compound, space group, method, 400–700 nm absorption cross section per volume of a sphere in water in the small-particle limit [μm²/μm³], 700–1350 nm absorption cross section per volume of a sphere in water in the small-particle limit [μm²/μm³]
2H-niobium(IV) selenide, -, r²SCAN+rVV10, 7.7, 3.3
La2Rh4GaP3, P-4m2, r2SCAN, 17, 6.6
monoclinic Ba₃Au₄Zn₂, C2/m, r2SCAN, 31, 9.1
AlB2-type DyGa₂, -, r2SCAN, 13, 7.3
tetragonal V₂MoAu, P4/nmm, r2SCAN, 10, 2.7
monoclinic Sc₆SiP₂Te₃, C2/m, r2SCAN, 13, 6.4
hexagonal HoAgSn, P6₃mc, r2SCAN, 13, 2.7
monoclinic Zr₂TaTe₆, C2/m, r²SCAN+rVV10, 18, 7.1
cubic ZrIr₂Zn, Fm3̄m, r2SCAN, 13, 3.2
tetragonal Y₂InAl, P4/mmm, r2SCAN, 13, 3.2
AsTeO5, C2/c, r2SCAN, 2.1, 15
LaNi2Al10, Cmcm, r2SCAN, 11, 3.1
orthorhombic BaSrAuGe₂Si, Fmmm, r2SCAN, 12, 6.2
rhombohedral Ca₃YAl₈, R3m, r2SCAN, 15, 6.2
NdHg, Pm-3m, r2SCAN, 18, 5.8
anti-ThCr2Si2-type Ho₂BiO₂, -, r2SCAN, 28, 2.4